First-principles data

BEEF-vdW gives Cu2CdSiS2Te2 (space group C2) (+2% [001] uniaxial strain, lateral dimensions fixed) an energy relative to the unstrained cell of 2.022 meV/atom and a uniaxial stress, positive in tension of 1.407 GPa.
rev-vdW-DF2 gives K4IBrCl2F4 (space group Amm2) (ε_biax = -3% in the (001) plane) an energy relative to the unstrained cell of 6.756 meV/atom and a mean in-plane stress, positive in tension of -1.392 GPa.
GFN1-xTB (tight binding) gives beta-Cu2HgI4 (+3% [001] uniaxial strain, lateral dimensions fixed) an energy relative to the unstrained cell of 2.758 meV/atom and a uniaxial stress, positive in tension of 0.856 GPa.
SG4 gives In2GeTe (space group I-42d) (ε_biax = -0.8% in the (001) plane) an energy relative to the unstrained cell of 0.788 meV/atom and a mean in-plane stress, positive in tension of -0.453 GPa.
LDA predicts that InAl5As3Sb3 (space group P3m1) (-1% biaxial strain in the (11-20) plane) has an energy relative to the unstrained cell of 2.089 meV/atom and a mean in-plane stress, positive in tension of -1.289 GPa.
LDA gives Pb2Ti3O8 (space group C2/m) (+1.5% equibiaxial strain in (010), other strain components zero) an energy relative to the unstrained cell of 3.864 meV/atom and a mean in-plane stress, positive in tension of 2.977 GPa.
PBEsol predicts that chalcopyrite MgSiP2 (space group I-42d) (-1.5% axial strain in the [001] direction) has an energy relative to the unstrained cell of 0.430 meV/atom and a uniaxial stress, positive in tension of -0.426 GPa.
r²SCAN predicts that Cd3Zn2Te5 (space group R3m) (-1.5% uniaxial strain along [11-20]) has an energy relative to the unstrained cell of 1.100 meV/atom and a uniaxial stress, positive in tension of -0.726 GPa.